| crystal | case | functional | remark | result |
|---|---|---|---|---|
| amorphous SiO2 with 4.1 Si-CH3 per nm² | one impact of a neutral 25 eV Kr atom, incident along the normal, aimed at a point 0.1 Å from the highest Si atom, on a line that passes 1.28 Å from H 1.7 Å above the top and 1.40 Å from C 0.8 Å above the top, slab at 0 K | RPBE on r2SCAN geometries | not checked against measurements; one trajectory, not a mean; a learned potential made the glass; too near zero to tell its sign | E(relaxed slab) + E(departed species at rest) − E(initial slab) − E(free projectile) 0.14 eV |
| clean Si0.5Ge0.5(100) p(2x2) slab with tilted dimers | one impact of a neutral 25 eV Ar atom, incident along the normal, aimed at a point 0.1 Å from the middle of the widest gap between the top atoms, on a line that passes 0.51 Å from Ge 2.9 Å below the top and 1.52 Å from Ge 4.3 Å below the top, slab at 0 K | PBEsol on r2SCAN geometries | not checked against measurements; one trajectory, not a mean; too near zero to tell its sign | E(relaxed slab) + E(departed species at rest) − E(initial slab) − E(free projectile) 0.02 eV |
| bare MgO(100) | one impact of a neutral 5 eV H atom, incident along the normal, on a line that passes 1.09 Å from O at the top and 1.11 Å from Mg at the top, slab at 0 K | RPBE on r2SCAN geometries | not checked against measurements; one trajectory, not a mean | permanent energy change from the H impact (relaxed slab with the H and any ejected species at rest, vs. untouched slab and free projectile) -0.52 eV |
| Br/Si(100)-(2×1) (two Br per dimer, one on each atom) | one impact of a neutral 25 eV Kr atom, incident along the normal, aimed at a point 0.1 Å from the highest Si atom, on a line that passes 0.77 Å from Br 2.1 Å above the top and 0.10 Å from Si at the top, slab at 0 K | r2SCAN+rVV10 on r2SCAN geometries | not checked against measurements; one trajectory, not a mean | E(relaxed slab) + E(departed species at rest) − E(initial slab) − E(free projectile) 5.72 eV |
| bare a-InGaZnO4 | one impact of a neutral 25 eV Ar atom, incident along the normal, on a line that passes 0.86 Å from O 2.0 Å below the top and 1.02 Å from Zn 2.0 Å below the top, slab at 0 K | r2SCAN | not checked against measurements; one trajectory, not a mean; a learned potential made the glass | E(relaxed slab) + E(departed species at rest) − E(initial slab) − E(free projectile) 1.50 eV |
| Mo(110), with half a layer of O in threefold hollows (2×1) | one impact of a neutral 50 eV Ar atom, incident at 75° from the normal, on a line that passes 1.77 Å from O 1.1 Å above the top and 0.94 Å from O 1.1 Å above the top, slab at 0 K | PBEsol on r2SCAN geometries | not checked against measurements; one trajectory, not a mean | E(relaxed slab) + E(departed species at rest) − E(initial slab) − E(free projectile) 0.34 eV |